* LiInNpCl6 (#163): r2SCAN+rVV10 me* in the ab plane 23 m0, electron m* (∥ c) 29 m0
* Cs2PdPt3O6 (#166): r²SCAN electron band mass 3.10 m0
* Y2Rh3Ga (R-3m): r²SCAN Y 4d partial density of states at the Fermi level per eV per Y atom 0.36, Rh 4d partial density of states at the Fermi level per eV per Rh atom 0.36, Ga 4s partial density of states at the Fermi level per eV per Ga atom 0.049, Ga 4p partial density of states at the Fermi level per eV per Ga atom 0.35
* Ir2AlB2 (I4/mmm): r²SCAN mean imaginary part of the interband dielectric function from 800 to 2500 nm 7.9
* Rb3ThNp2S6 (C2/m): r2SCAN+rVV10 unsigned on-site spin magnetic moment (Np, w/ SOC) 3.52 μB
* SrBi2O6 (#193): HSE06 calculated Eg^dir 2.87 eV, calculated electronic band gap Eg with SOC included 2.63 eV, calculated Eg^dir (with SOC) 2.89 eV; vs measured: SrBi2O6 (P-31m): optical gap 1.93 eV (diffuse reflectance)
* Ca2Ir2Sb (#15): r²SCAN DOS at the Fermi level (SOC included) 0.45 per eV per atom
* Na2Lu3(TeO3)4I3 (#13): r²SCAN formation energy per atom -2.05 eV per atom
* Li2MnAsO6 (#5): HSE06 calculated energy band gap 0.32 eV
* SrY2TiN4 (#63): r²SCAN Vzz(Sr) -3.77 ×10²¹ V/m², asymmetry parameter η of the Sr EFG tensor 0.65, Sr quadrupolar coupling magnitude 27.8 MHz, position of the highest-frequency peak in the strontium NQR spectrum 4.47 MHz, Vzz(Y) 3.47 ×10²¹ V/m², asymmetry parameter η of the Y EFG tensor 0.23
* Mg2In6Sn (#2): r²SCAN average volume of magnesium atoms by Bader partitioning 8.1 Å^3, average volume of indium atoms by Bader partitioning 29.7 Å^3, average volume of tin atoms by Bader partitioning 32.7 Å^3
* C12H16FNO4 (#2): r2SCAN+rVV10 bulk modulus B 14 GPa